Simulation summary

Os2O5 [C2/c, monoclinic] by DFT (r2SCAN) → ΔEf -1.09 eV/atom
Cs2RbAgF4 [I4/mmm, tetragonal] by DFT (r2SCAN) → magnetic moment per atom 0.00 μB/atom